DFT results

Compound, Space group, Case, Theory, Substitution energy [eV]
FeYb2S4, "I41/amd, no. 141", "Cu incorporated on the Fe sublattice, 1/4 substitution", SevenNet-0 (machine-learned potential), 1.61
BiSn2Ag, "P21/m, no. 11", "Sb incorporated on the Sn sublattice, 1/12 substitution", PBEsol, 0.20